adsorbate-free Ta (110) facet, C atom (in CH2O; bonded to 2 H and O, and to 2 Ta of the surface) of the adsorbed product of the step OMe* → H2C=O* + H* (earlier: OMe is adsorbed alone), adsorbed at an areal density of 0.81/nm² by RPBE ΔSCF on r²SCAN+rVV10 geometries (remark: the product may have lower forms) -> core-level C 1s binding energy (from the Fermi level, calibrated to one measured line) 285.27 eV
bare GaN(10-10), C atom (bonded to 3 H and C) of intact adsorbed Pt(MeCp)Me3, coverage 1.01 per nm² by PBEsol ΔSCF on r²SCAN+rVV10 geometries (remark: its lab check passed, but had no case like this; partly dissociated, with a bond stretched by over 18%; at best metastable, as a reacted form is lower) -> core-level C 1s binding energy (from the vacuum level of the adsorbate-free surface, calibrated to one measured line) 290.04 eV
bare Ru(0001), C atom (bonded to N and 3 C; C-N 1.50 Å, C-C 1.52 to 1.53 Å) of intact adsorbed Mo(NtBu)2(NMe2)2, coverage 0.63 per nm² by PBEsol ΔSCF on r²SCAN+rVV10 geometries (remark: its lab check passed, but had no case like this; partly dissociated, with a bond stretched by over 18%) -> core-level C 1s binding energy (from the Fermi level, calibrated to one measured line) 285.69 eV
α-cristobalite SiO₂(101) surface with 4.9 single silanol groups per nm², C atom (in C5H5FeO3; bonded to H, O and 2 C; one of 2 alike) of the adsorbed product of the step O-Fe(C5H5)* + O3 → O-Fe(C5H5O3)* (earlier: FeCp2 binds at O-H and loses Cp as CpH), adsorbed at an areal density of 0.61/nm² by HSE06 ΔSCF on r²SCAN+rVV10 geometries (remark: its lab check passed, but had no case like this; the product may have lower forms; less sure, as electrons probably drifted into a level that the hole pulls down) -> core-level C 1s binding energy (from the vacuum level of the adsorbate-free surface, calibrated to one measured line) 292.17 eV
bare Ti(0001), C atom (in C2H3O; bonded to 3 H and C) of reacted acetic acid (split into C2H3O (on Ti) and OH (on Ti)), coverage 0.84 per nm² by RPBE ΔSCF on r²SCAN+rVV10 geometries (remark: its lab check passed, but had no case like this; other products may be lower) -> core-level C 1s binding energy (from the Fermi level, calibrated to one measured line) 285.05 eV
clean c-TaN(100) with a distorted structure, C atom (bonded to N and 5 Ta of the surface) of reacted CF2 (split into C (on N and Ta) and 2 × F (on Ta)), adsorbed at an areal density of 0.65/nm² by PBEsol ΔSCF on r²SCAN+rVV10 geometries (remark: its lab check passed, but had no case like this; the thin slab distorts; the surface is metastable, as it has a lower form; the slab is probably too thin, so it may be 0.4 eV off; other products may be lower) -> core-level C 1s binding energy (from the Fermi level, calibrated to one measured line) 284.36 eV
ZnO(101̄0) (wurtzite, clean surface), C atom (in C9H17N2Zr; bonded to H, 2 C and Zr; one of 5 alike) of the adsorbed product of the step ZrCp(NMe2)3 → Zr(C5H5)(NMe2)2* + NMe2*, adsorbed at an areal density of 0.75/nm² by PBEsol ΔSCF on r²SCAN+rVV10 geometries (remark: its lab check passed, but had no case like this; the product may have lower forms) -> core-level C 1s binding energy (from the vacuum level of the adsorbate-free surface, calibrated to one measured line) 290.42 eV
adsorbate-free Mo (110) facet, C atom (in C2H6N; bonded to 3 H and N; one of 2 alike) of reacted W(NtBu)2(NMe2)2 (split into C10H24N3W (on Mo) and C2H6N (on Mo)), adsorbed at an areal density of 0.65/nm² by r²SCAN ΔSCF on r²SCAN+rVV10 geometries (remark: its lab check passed, but had no case like this; other products may be lower) -> core-level C 1s binding energy (from the Fermi level, calibrated to one measured line) 285.49 eV
TiO₂(001) (anatase, hydroxylated, terminal OH at 4.7 nm⁻²), C atom (bonded to 3 H and O; one of 4 alike) of intact adsorbed Hf(OMe)4, adsorbed at an areal density of 0.78/nm² by HSE06 ΔSCF on r²SCAN+rVV10 geometries (remark: its lab check passed, but had no case like this; the real surface's full reconstruction is left out) -> core-level C 1s binding energy (from the vacuum level of the adsorbate-free surface, calibrated to one measured line) 291.87 eV
bare Ir(111), C atom (bonded to 2 H, N and C) of intact adsorbed HNEtMe, coverage 0.98 per nm² by r²SCAN ΔSCF on r²SCAN+rVV10 geometries (remark: its lab check passed, but had no case like this) -> core-level C 1s binding energy (from the Fermi level, calibrated to one measured line) 285.50 eV
fluorinated m-HfO₂(1̄11) slab with 18.3 F atoms per nm² of surface, C atom (bonded to H, 2 C and Co; one of 5 alike) of intact adsorbed CoCp(CO)2, adsorbed at an areal density of 0.76/nm² by HSE06 ΔSCF on r²SCAN+rVV10 geometries (remark: its lab check passed, but had no case like this; the surface is metastable, as it has a lower form; a bond of the surface opens) -> core-level C 1s binding energy (from the vacuum level of the adsorbate-free surface, calibrated to one measured line) 290.86 eV
(2×1)-reconstructed Si₀.₅Ge₀.₅(100) with each dimer atom capped by a single Cl, C atom (in C6H16NSi; bonded to H, N and 2 C; one of 2 alike) of reacted SiH3(NiPr2) (split into C6H16ClNSi (with Cl from the slab, with no bond to the surface) and H (on Ge)), adsorbed at an areal density of 0.82/nm² by HSE06 ΔSCF on r²SCAN+rVV10 geometries (remark: its lab check passed, but had no case like this; one random arrangement of the alloy; other products may be lower) -> core-level C 1s binding energy (from the vacuum level of the adsorbate-free surface, calibrated to one measured line) 291.02 eV
clean (110) surface of In₀.₅Ga₀.₅As, C atom (bonded to H and 2 C) of intact adsorbed acetylacetone (enol), adsorbed at an areal density of 0.69/nm² by PBEsol ΔSCF on r²SCAN+rVV10 geometries (remark: its lab check passed, but had no case like this; the alloy is an ordered stand-in; less sure, as electrons probably drifted into a level that the hole pulls down) -> core-level C 1s binding energy (from the vacuum level of the adsorbate-free surface, calibrated to one measured line) 289.93 eV
Si(100)-(2×1):H with H–Si–Si–H dimers, C atom (in C5H5; bonded to H and 2 C, and to Si of the surface) of the adsorbed product of the step Si-H* + CoCp2 → Si-C5H5* + CoH(C5H5), adsorbed at an areal density of 0.85/nm² by r²SCAN ΔSCF on r²SCAN+rVV10 geometries (remark: the product may have lower forms) -> core-level C 1s binding energy (from the vacuum level of the adsorbate-free surface, calibrated to one measured line) 289.06 eV
F/a-Al₂O₃ at 7.2 F atoms nm⁻², C atom (bonded to H, 2 C and Mg; C-C 1.40 to 1.43 Å, C-Mg 2.42 Å) of intact adsorbed MgCp2, adsorbed at an areal density of 0.90/nm² by r²SCAN ΔSCF on r²SCAN+rVV10 geometries (remark: its lab check passed, but had no case like this; one small patch, and a learned potential made the glass; the surface is metastable, as it has a lower form; partly dissociated, with a bond stretched by over 18%; a bond of the surface opens) -> core-level C 1s binding energy (from the vacuum level of the adsorbate-free surface, calibrated to one measured line) 290.82 eV
pristine NiSi(010) in the Pnma setting with b as the smallest lattice parameter, C atom (in C4H9S; bonded to 3 H and C) of reacted BuSH (split into C4H9S (on Si) and H (on Si)), adsorbed at an areal density of 0.89/nm² by RPBE ΔSCF on r²SCAN+rVV10 geometries (remark: its lab check passed, but had no case like this; the thin slab distorts; the surface is metastable, as it has a lower form; other products may be lower; the hole is probably overscreened in this small cell) -> core-level C 1s binding energy (from the Fermi level, calibrated to one measured line) 285.21 eV